DFT results

When ZrHfO4 (I41/a) is calculated with DFT-LDA, the V/N is 10.6 Å³ per atom.